{"formula": "alpha-gallia", "sg": "#167", "case": "Cl_O, charge +1", "xc": "hybrid DFT (HSE06)", "on-site force constant of Cl (softest direction) [eV/Å²]": 7.3, "on-site force constant of Cl (intermediate direction) [eV/Å²]": 15.5, "on-site force constant of Cl (stiffest direction) [eV/Å²]": 21.6}
{"formula": "Al,Cl-codoped polar orthorhombic Hf0.5Zr0.5O2 (Pca2₁) with Al on 6.25% of cation sites and Cl on 3.12% of anion sites", "case": "stress-free, one quasi-random Hf15Zr15Al2O62Cl2 cell, uniform polarization reversal with oxygen crossing the cation planes, through Pbcm", "xc": "DFT (r2SCAN)", "remark": "not checked against measurements", "switching barrier [meV per formula unit]": 149.5, "energy of the reversed state relative to the start, with the dopants left in place [meV per formula unit]": 0.0, "spontaneous polarization (half the charge switched along c) [μC/cm²]": 76.4}
{"formula": "amorphous mixed oxide of indium, gallium and zinc in the atomic proportions 1:3:6", "case": "O atom (bonded to 2 Ga and 1 Zn; 3.17 Å from the defect) at an O vacancy (charge +2; the missing O was bonded to 1 Ga and 3 Zn; nearest metals Zn at 2.0 Å, Zn at 2.1 Å, Zn at 2.1 Å, Ga at 2.5 Å and Zn at 3.2 Å)", "xc": "HSE06 on r²SCAN geometries", "remark": "such values missed their lab check; a learned potential made the glass", "quadrupole coupling C_Q of ¹⁷O [MHz]": 5.39}
{"formula": "MoP", "sg": "P-6m2", "case": "free-standing 3.02 nm thick (0001) film, 19 atomic layers, both faces Mo-terminated, with 5.5 H atoms/nm² adsorbed in an ordered layer on the top face", "xc": "DFT (r2SCAN)", "remark": "not checked against measurements", "adsorption energy per H atom (against ½ H2, negative if bound, without zero-point energy) [eV]": -0.86}
{"formula": "WC", "sg": "P-6m2", "case": "interstitial Sn", "xc": "PBEsol on r²SCAN geometries", "remark": "not checked against measurements; it pushes an atom of C off its site", "solution energy (against bulk Sn) [eV]": 13.68}
{"formula": "Al2SbAs", "sg": "#115", "case": "Ga_Al, an ordered alloy, with the pure elements as reservoirs", "xc": "hybrid DFT (HSE06)", "remark": "not checked against measurements", "formation energy with Fermi level in mid gap [eV]": 0.21, "most stable charge with Fermi level in mid gap [e]": 0.00, "formation energy with Fermi level at valence band top (charge 0) [eV]": 0.21}
{"formula": "amorphous InGaZnO4 generated with a cooling rate of 3 K/ps", "case": "Zn atom (neighbours O at 1.90, 1.94, 1.98 and 2.06 Å; nearest metal Ga at 2.74 Å; 2.34 Å from the defect) at interstitial H (charge +1; as a hydroxyl; nearest metals Zn at 2.3 Å, Zn at 2.4 Å, Zn at 2.5 Å, Ga at 2.6 Å and In at 2.9 Å)", "xc": "r²SCAN ΔSCF", "remark": "not checked against measurements; a learned potential made the glass; includes a lasting rearrangement of the glass; without the cell's charged background, about 0.2 eV higher per unit of positive charge", "core-level Zn 2p binding-energy shift (relative to its element's mean in the defect-free film) [eV]": 0.39}
{"formula": "α-cristobalite SiO2(101) with 4.9 single silanols per nm²", "case": "C atom (in a molecule with no bond to the surface; bonded to 3 H and N; one of 4 alike) of intact adsorbed tetramethylethylenediamine, coverage 0.61 per nm²", "xc": "r²SCAN ΔSCF on r²SCAN+rVV10 geometries", "remark": "not checked against measurements", "core-level C 1s binding-energy shift (relative to C bonded to 3 H and N in gaseous tmeda) [eV]": 0.63, "initial-state part of the C 1s shift (relative to C bonded to 3 H and N in gaseous tmeda) [eV]": 1.28, "final-state (screening) part of the C 1s shift (relative to C bonded to 3 H and N in gaseous tmeda) [eV]": -0.65}
{"formula": "fluorinated alpha-Al2O3(0001), 15.3 F/nm²", "case": "reaction Al* + 3 F* + 3 Hacnac(g) → Al vacancy + Al(acnac)3(g) + 3 HF(g) (acnac = 4-iminopent-2-en-2-olate) at a top Al atom (originally bonded to 3 O and 3 F), 1.37 nm² cell", "xc": "ωB97M-V//r²SCAN+rVV10", "remark": "r2SCAN+rVV10 missed its lab check on which materials etch", "overall reaction energy per atom removed [eV]": 4.17}
{"formula": "ZB gallium(III) arsenide", "case": "Vac_As–Zn_Ga pair, net spin 1 μB at charge -1 and 0 μB at charge -2", "xc": "DD-r²SCAN", "remark": "one charge is never the lowest (negative U)", "transition level above valence band (-1/-2) [eV]": 1.09, "transition level below conduction band (-1/-2) [eV]": 0.26}
{"formula": "aqueous Si–N bond cleavage in Si(NHSiH3)(NH2)2-NH2 (Si3N4 cluster model) by H2O with the assistance of NH3", "case": "3 further explicit waters, etchant at 1 mol/L, associative path", "xc": "ωB97M-V/C-PCM//B3LYP-D4", "remark": "this method missed its lab check; the change with temperature is unreliable; ωB97M-V's Si-N barriers are far below those from measured etch rates", "log10 of the Eyring rate per bond in s⁻¹ (80 °C, 1 mol/L of etchant)": -0.7}
{"formula": "O interstitial near the m-HfO2(001)/a-SiO2 interface", "case": "5.2 Å into the amorphous SiO2 from interface 2, bonded to 1 O + 2 Si at charge +1, bonded to 2 Si at charge -2, Fermi level at the VBM of monoclinic HfO2, against O2 molecules", "xc": "HISS", "remark": "one site in one model; the defect moves or rebonds away from this site; not converged with the cell's size; not checked against measurements", "formation energy (charge -2) [eV]": 7.50}
{"formula": "O(2×2)/Ru(0001) surface with hcp-site O at 1/4 ML coverage", "case": "surface Ru atom (bonded to 9 Ru, and to C of the adsorbate; 1.2 Å below the adsorbate-free surface's top heavy atom) beside intact adsorbed CF3, coverage 0.99 per nm²", "xc": "RPBE ΔSCF on r²SCAN+rVV10 geometries", "remark": "its lab check passed, but had no case like this", "core-level Ru 3d5/2 binding energy (from the Fermi level, calibrated to one measured line) [eV]": 279.61, "core-level Ru 3d5/2 binding-energy shift (relative to the substrate's own line) [eV]": -0.39}
{"formula": "gallium solute at the Σ5 (210)[001] coincidence-site-lattice symmetric tilt boundary in bcc molybdenum", "case": "one solute atom per 0.89 nm²", "xc": "DFT (r2SCAN)", "remark": "not checked against measurements", "free-surface segregation energy from a substitutional site in bulk Mo (negative if bound) (solute at its most stable site on either fracture surface) [eV]": -1.85}
{"formula": "fluorinated anatase TiO2(101) surface bearing 10.3 F per nm²", "case": "top Ti atom (originally bonded to 4 O and 2 F) carrying 2 HCOO (the surface has 2 F fewer), 1.16 nm² cell", "xc": "r²SCAN+rVV10", "Bader charge of the Ti atom [e]": 2.38, "total Bader charge of the ligands [e]": -1.17, "outward displacement of the Ti atom [Å]": 0.70, "length of the Ti atom's shortest bond to the surface [Å]": 1.94, "number of the Ti atom's remaining bonds to the surface": 3}
{"formula": "chlorine-passivated Si(111) surface with one Cl per outermost Si atom", "case": "O atom (in O2Ru; bonded to Ru, and to Si of the surface) of reacted RuO4 (split into ClO2Ru (with Cl from the slab, on Si) and 2 × O (on Si)), coverage 0.87 per nm²", "xc": "r²SCAN+rVV10", "remark": "other products may be lower", "bond length O-Ru [Å]": 1.88, "bond length O-Si (to the surface) [Å]": 1.60, "height above the adsorbate-free surface's top heavy atom [Å]": -0.3}
{"formula": "tetragonal lead titanium oxide", "sg": "#99", "case": "Ni_Ti", "xc": "r²SCAN with HSE06 band edges", "remark": "less sure for a partly filled d or f shell; the host's gap is unsure; this method missed its lab check", "transition level above valence band (-1/-2) [eV]": 0.69, "transition level below conduction band (-1/-2) [eV]": 2.37}
{"formula": "gaseous RhOCl", "case": "name: chlorooxorhodium", "xc": "binary-encounter-Bethe (BEB) theory on G0W0 levels//ωB97X-D3(BJ)", "remark": "not checked against measurements", "total electron-impact ionization cross section at 100 eV [Å²]": 10.3, "total electron-impact ionization cross section at 200 eV [Å²]": 8.53, "total electron-impact ionization cross section at 500 eV [Å²]": 5.19, "total electron-impact ionization cross section at 1000 eV [Å²]": 3.19}
{"formula": "In-Ga-O in the amorphous phase (In:Ga at. ratio 2:1)", "case": "O atom (of a hydroxyl; neighbours Ga at 1.91 Å (which has 4 O), Ga at 1.95 Å (5 O); H at 1.016 Å; 1.02 Å from the defect) at interstitial H (charge +1; as a hydroxyl; nearest metals Ga at 2.3 Å, Ga at 2.5 Å, In at 2.7 Å, In at 3.1 Å and In at 3.3 Å)", "xc": "r²SCAN with a full core hole", "remark": "such values missed their lab check; a learned potential made the glass; includes a lasting rearrangement of the glass", "shift of the onset of the O K-edge absorption (relative to the same atom without the defect) [eV]": 1.37, "shift of the centroid of the O K-edge absorption (relative to the same atom without the defect) [eV]": 1.42}
{"formula": "ZrSiO4", "sg": "I41/amd", "case": "vanadium (V, which isn't a vacancy) on Zr's site", "xc": "DFT (r2SCAN)", "unpaired electrons (charge +1)": 0.0, "unpaired electrons (charge 0)": 1, "unpaired electrons (charge -1)": 2, "unpaired electrons (charge -2)": 3, "local moment on the V atom (charge 0, in its PAW sphere) [μB]": 1.05, "local moment on the V atom (charge -1, in its PAW sphere) [μB]": 1.87}
{"formula": "diamond(100) slab with Cl surface coverage of 4.0 atoms per square nanometre, built from the bare (2×1) surface with symmetric dimers", "case": "removal of one surface atom as CCl4(g), 1.01 nm² cell", "xc": "RPBE//r²SCAN+rVV10", "remark": "not checked against measurements; an upper bound; its electronic state is in doubt; r2SCAN+rVV10's magnetism here may be an artefact", "removal energy (at the easiest site found, with any ligands taken from the surface) [eV]": 8.35}
{"formula": "the reaction TiCl* → Ti* + Cl* on Al-terminated Al3Ti(110) precovered with 5.7 Al(CH3) per nm²", "case": "1.4 nm² cell", "xc": "harmonic transition-state theory on optB88-vdW//rev-vdW-DF2", "remark": "the same calculation in rev-vdW-DF2 missed its lab check on clean surfaces' barriers; the layer rearranges into a lower form than its reference; an adsorbed state may be short-lived; the layer has a lower arrangement that the search missed; the search may have missed a lower arrangement of the layer; no saddle, and the path may rise further", "log10 of the backward rate constant in s⁻¹ (300 °C, per site at unit coverages)": 7.0}
{"formula": "gas-phase reaction Ti(NH2)2I2 + NH3 → Ti(NH2)3I + HI", "xc": "r²SCAN-D4//ωB97X-D3(BJ)", "remark": "the same calculation in ωB97M-V missed its lab check on activation energies; the saddle lies below the separated products", "activation enthalpy at 298 K (from separated reactants, singlet path) [kJ/mol]": 36.3}
{"formula": "a shorted capacitor of polar (Pca21) HfO2 (111) between Ru(0001) electrodes", "case": "6 cation planes thick, hcp Ru strained to fit the film, abrupt single-domain model, polarization counted from cubic fluorite, with 1/2 O removed for each outermost cation at its top interface, polarized toward the top interface", "xc": "r²SCAN+rVV10", "remark": "not checked against measurements", "out-of-plane polarization in the film's middle as a share of the bulk's [%]": 93}
{"formula": "molybdenum disilicide", "sg": "#139", "case": "migration of the antimony interstitial", "xc": "DFT (r2SCAN)", "remark": "not checked against measurements; may not be converged with the cell's size", "solution energy at the highest saddle (against bulk Sb) [eV]": 10.55}
{"formula": "the aqueous equilibrium [Fe(C3H4N2)(H2O)5]²⁺ + C3H4N2 ⇌ [Fe(C3H4N2)2(H2O)4]²⁺ + H2O", "case": "ligand, in any protonation state: imidazole", "xc": "r²SCAN-D4/SMD//B3LYP-D4 with 12 explicit outer waters", "remark": "the same calculation in ωB97M-V/SMD missed its lab check; the method's mean absolute error on like measurements is 2.9 log units", "log10 of the binding constant at 25 °C": 1.0}
{"formula": "Ga-Zn-O in the amorphous phase (Ga:Zn at. ratio 5:1)", "case": "O atom (bonded to 3 Ga; 3.40 Å from the defect) at an O vacancy (charge 0; the missing O was bonded to 3 Ga; nearest metals Ga at 1.5 Å, Ga at 1.7 Å, Ga at 2.4 Å, Ga at 3.1 Å and Ga at 3.4 Å)", "xc": "DFT (r2SCAN)", "remark": "not checked against measurements; a learned potential made the glass; with the core hole its sign may differ", "initial-state O 1s binding-energy shift (relative to its element's mean in the defect-free film) [eV]": 0.29, "initial-state O 1s binding-energy shift (relative to the same atom without the defect) [eV]": 0.05}
{"formula": "zirconium monocarbide", "sg": "#225", "case": "vacancy-mediated migration of scandium, on Zr's site, paired with a vacancy of Zr", "xc": "DFT (r2SCAN)", "Bader charge of Sc (in the lowest state) [e]": 1.69, "magnetic moment of Sc (in the lowest state) [μB]": 0, "relaxation volume (in the lowest state) [Å³]": 2.4, "shortest Sc-C distance (in the lowest state) [Å]": 2.28}
{"formula": "V_O defect in the interface region of Al2SiO5 on GaN(0001)", "case": "3.3 Å into the amorphous Al2SiO5 from interface 2, the N face, (000-1), of GaN against Al2SiO5, at a site bonded to 1 Al + 1 Si", "xc": "TASK", "remark": "one site in one model; a nearby site is lower; a lower state of another sort isn't counted; includes a wider rearrangement of the stack; a lower structure may be missing; the same calculation in HSE06 missed its lab check", "effective correlation energy U (charge +1) [eV]": -1.43}
{"formula": "wurtzite gallium(III) nitride", "sg": "#186", "case": "Ta_i, net spin 1 μB at charge +4 and 0 μB at charge +3, in a metastable form at charge +4", "xc": "HISS + one-dimensional multiphonon theory with HSE06 coupling", "remark": "the same atoms are lower as another defect; an unsure charge correction; other routes probably dominate; the repulsion is overstated; such values missed their lab check badly, and real capture can be far faster", "direct multiphonon capture cross-section at 300 K (hole capture at charge +3) [cm²]": 2.2e-23}
{"formula": "isolated slab with 5 metal-atom layers built from bulk ferroelectric Pca21 Hf0.5Zr0.5O2 in the (111) orientation", "case": "polar axis c, Hf and Zr in alternate planes, with 4 × (O replaced by NH) on each face per 45 Å² cell", "xc": "r²SCAN+rVV10", "remark": "not checked against measurements; includes the effect of the field from its faces' net charge", "excess stress per face along the cell's 7.14 Å edge (positive if tensile) [N/m]": 0.84, "excess stress per face perpendicular to the cell's 7.14 Å edge (positive if tensile) [N/m]": 1.98, "magnitude of the shear excess stress per face along the cell's 7.14 Å edge [N/m]": 0.06}
{"formula": "WO2Cl2 adsorbed on the O-precovered (12.9 nm⁻²), Si-terminated (112) surface of tetragonal WSi2", "case": "1.24 nm² cell", "xc": "rev-vdW-DF2", "remark": "the surface itself rearranges; an adsorbed state may be short-lived; it may split as it lands; may include a further rebuilding of the surface", "shortest bond from adsorbate O to surface Si [Å]": 1.79, "W-Cl bond length within the adsorbate [Å]": 2.23, "longest W-O bond length within the adsorbate [Å]": 1.80}